First-principles data

elemental silicon-I, Cr interstitial defect paired with Zn on a lattice site, charge 0, spin 2, about Cs symmetry, nucleus: Si with 4 Si at 2.33 to 2.41 Å and 1 Cr at 2.55 Å, 2.55 Å from the atom with the most spin / hybrid DFT (HSE06) (remark: the isotropic part lacks core polarization) / smallest-magnitude principal value of the ²⁹Si hyperfine tensor 8.49 MHz / ²⁹Si principal hyperfine coupling constant (intermediate in magnitude) 9.62 MHz / ²⁹Si A-tensor eigenvalue of greatest magnitude 11.2 MHz
beta-trisilicon tetranitride (P6₃/m), Ir interstitial defect, charge +2, spin 1/2, about Ci symmetry, nucleus: Si with 4 N at 1.70 to 1.78 Å, 2.84 Å from the atom with the most spin, mean of 2 alike / hybrid DFT (HSE06) (remark: the isotropic part lacks core polarization) / smallest-magnitude principal value of the ²⁹Si hyperfine tensor 1.57 MHz / ²⁹Si principal hyperfine coupling constant (intermediate in magnitude) 3.16 MHz / ²⁹Si A-tensor eigenvalue of greatest magnitude 3.37 MHz